crystal; symmetry; case; method; remark; result
Ag2NaInBr4; P2/m; -; SevenNet-l3i5 (machine-learned potential); doubtful: it relaxed to a cell whose proportions differ from the given one's by over 8%; lowest optical phonon frequency at Γ (imaginary shown as negative) -27.16 cm^-1
PdRh3; #139; -; r2SCAN; -; "e-ph resistivity at 300 K (I ∥ ab) 9.173 μΩ cm; c-axis ρe-ph at 300 K 13.69 μΩ cm; λ 0.430; electron mean free path at 300 K 5.396 nm"
RhPt4Al5; P4/mmm; -; LDA; doubtful: it includes the strain energy of another functional's geometry; ΔHf -0.95 eV/atom
Sn2NbS2Se4; #156; -; rVV10; -; lowest optical phonon frequency at Γ (imaginary shown as negative) 21.40 cm^-1
GeTe2; I4/mcm; -; r2SCAN; doubtful; electronic DOS in a window of about ±0.4 eV centered on the Fermi energy 0.235 states/eV per atom
Zr2PdSb3; P-4m2; +1.5% biaxial strain in the (001) plane; PBEsol+DMFT; -; "max. long-lived d moment (PM state) 0.029 μ_B; max. d-shell μ_inst 0.752 μ_B; effective mass enhancement 1.007"
YAgFr2Br2Cl4; #139; -; PBEsol; -; V/N 31.5 Å³ per atom
ScRbSbH; #156; -; r2SCAN; -; "lowest optical phonon frequency at Γ (imaginary shown as negative) 60.82 cm^-1; mean clamped-ion dielectric constant 5.475; directionally averaged long-wavelength refractive index 2.340; refractive index difference ne − no -0.534"
2H-gold; -; +1% [11-20] uniaxial strain; EAM (force field); -; lowest optical phonon frequency at Γ (imaginary shown as negative) 49.72 cm^-1
CsMgBeCl5; P1; -; PET-OMat-S (machine-learned potential); -; V/N 31.4 Å³ per atom
IrRbCs2O6; #225; -; r2SCAN; -; ΔHf -1.11 eV/atom
europium dicarbide; #139; -; OFR2; -; "electronic DOS in a window of about ±0.2 eV centered on the Fermi energy 1.881 states/eV per atom; average Fermi velocity 0.817 10⁵ m/s; spin polarisation near the Fermi level 93.40 %; largest atomic spin magnetic moment 6.199 μ_B"
V4SiS8; #216; -; r2SCAN; -; calculated VBM–CBM gap 0.00 eV
Sn4Au2Pd; #166; +3% [0001] uniaxial strain; HISS+SOC; -; calculated VBM–CBM gap 0.00 eV
Ba4SbICl4; #8; +0.5% [010] uniaxial strain; PBEsol; -; static k value 9.8
MgZn4Te5; I-4m2; -; r2SCAN+rVV10; -; calculated VBM–CBM gap 1.96 eV